Formula; Symmetry; Theory; Remark; Result
In2TeSSe; Cc; PBEsol+D3(BJ); doubtful: it relaxed to a cell whose proportions differ from the given one's by over 8%; hole effective mass mh* harmonically averaged over directions 0.463 m₀
PbHgCs2Cl6; Fm-3m; PBEsol; -; "hole effective mass mh* harmonically averaged over directions 0.453 m₀; GH 9.04 GPa; E_VRH 24.63 GPa; elastic stiffness constant C11 49.28 GPa; elastic stiffness constant C12 19.94 GPa"